When ordered Sn0.5Ge0.5Se0.5Te0.5 in R3m is calculated with AM05 (remark: doubtful: the gap is so narrow that the bands may be inverted), the conduction-band effective mass is 0.15 m₀. We ran HSE06 on SnHg3S4 in I-42m and found that its conduction-band effective mass is 0.31 m₀. When Sr2SnO4 in Cmce is calculated with r²SCAN, the conduction-band effective mass is 0.39 m₀. When MgTi3O6 in R-3 is calculated with HSE06, the conduction-band effective mass is 1.77 m₀. When BaSe2S in P-42_1m is calculated with PBEsol+D3(BJ), the conduction-band effective mass is 0.44 m₀. When SnPt2Se6 in P-31m is calculated with r²SCAN+D3(BJ) (remark: doubtful), the conduction-band effective mass is 0.57 m₀. When K2LiAlP2 in Ibam is calculated with LDA, the conduction-band effective mass is 0.52 m₀. We ran HSE06+D3(BJ) on HfS2 in C2/m (remark: doubtful) and found that its conduction-band effective mass is 0.49 m₀.